First-principles data

- stannite-type Cu2ZnGeS4, indium substitutional on germanium, 1 in 5: BEEF-vdW substitution energy -0.28 eV
- LiNbO3-type ZnGeO3 (#161), iron substitutional on germanium, 1 in 8: r2SCAN meta-GGA substitution energy 1.68 eV
- yttrium silver tin selenide (Y3Ag3SnSe8) (#166), cadmium substitutional on silver, 1 in 6: r²SCAN+rVV10+SOC (remark: doubtful: it includes the strain energy of another functional's geometry) substitution energy -0.97 eV
- Mo2SeTe3 (P1), Cl substituting for Se (site 1 of 2), 1 in 4: MACE-MPA-0 (machine-learned potential) (remark: doubtful: it includes the strain energy of another functional's geometry) substitution energy 0.25 eV
- ordered ReS0.5Se1.5 (#2), bromine substitutional on selenium (site 2 of 3), 1 in 18: MS-B86bl (remark: doubtful: it includes the strain energy of another functional's geometry) substitution energy 1.39 eV
- thallium copper zirconium sulfide (Tl2Cu2ZrS4) (#2), selenium substitutional on sulfur (3-fold site), 1 in 12: DFT (PBEsol) substitution energy 0.35 eV
- Mo1 S3 Se1 Ta1 (#156), arsenic substitutional on selenium (next to 3 Ta), 1 in 6: r²SCAN+D3(BJ)-ATM substitution energy 1.84 eV
- L12 VCo3, iridium substitutional on cobalt, 1 in 24: PET-OMat-S (machine-learned potential) substitution energy -0.41 eV
- Pd-Al compound Pd13Al9 (#164), gold substitutional on palladium (site 1 of 4), 1 in 26: PET-OMat-S (machine-learned potential) substitution energy 0.36 eV
- Pt-Pd-Bi compound PtPd4Bi (#12), lead substitutional on bismuth, 1 in 6: r2SCAN meta-GGA substitution energy -0.14 eV
- Hf-Rh-Al compound Hf2RhAl3 (#166), iron substitutional on rhodium, 1 in 4: PET-OMat-S (machine-learned potential) substitution energy 1.44 eV
- Ca-Pt-Zn compound Ca3Pt4Zn7 (#2), cadmium substitutional on zinc (next to 3 Pt and 5 Zn), 1 in 14: vdW-DF2 (remark: doubtful: it includes the strain energy of another functional's geometry) substitution energy 0.32 eV
- Sr2NiCuSb2 (P-6m2), Co substituting for Ni, 1 in 4: optPBE-vdW (remark: doubtful: it includes the strain energy of another functional's geometry) substitution energy 0.77 eV
- Ag2InSe2S (Cc), Ga substituting for In, 1 in 6: DFT (PBEsol) substitution energy -0.21 eV
- francium platinum fluoride (FrPtF6) (#166), silver substitutional on platinum, 1 in 4: r2SCAN meta-GGA substitution energy 3.09 eV
- calcium scandium oxide (CaSc2O4) (#63), indium substitutional on calcium, 1 in 6: MACE-MPA-0 (machine-learned potential) substitution energy 4.32 eV
- Pd5AuCu2 (I4/mmm), Ni substituting for Cu, 1 in 8: PET-OMat-S (machine-learned potential) substitution energy 0.37 eV
- Ru2PtCuAl2 (P4/mmm), Ag substituting for Pt, 1 in 4: r2SCAN meta-GGA substitution energy 1.75 eV
- barium titanium hafnium oxide (BaTi2HfO6) (#31), rubidium substitutional on barium, 1 in 4: DFT (PBEsol) substitution energy 1.54 eV
- magnesium ruthenium iridium germanide (MgRuIrGe) (#216), lithium substitutional on magnesium, 1 in 8: optB88-vdW (remark: doubtful: it includes the strain energy of another functional's geometry) substitution energy 0.26 eV
- hafnium silver sulfide (HfAg3S4) (#215), vanadium substitutional on hafnium, 1 in 4: r²SCAN+SOC (remark: doubtful: it includes the strain energy of another functional's geometry) substitution energy 0.80 eV
- potassium thallium iodide (KTlI2) (#166), lead substitutional on thallium, 1 in 7: DFT-LDA substitution energy 1.76 eV
- tin germanide (SnGe5) (#11), silicon substitutional on tin, 1 in 8: DFT-LDA (remark: doubtful: it includes the strain energy of another functional's geometry) substitution energy -0.12 eV
- ordered Ta0.375Nb0.625P (#1), germanium substitutional on phosphorus (site 1 of 5), 1 in 16: r2SCAN meta-GGA substitution energy 1.94 eV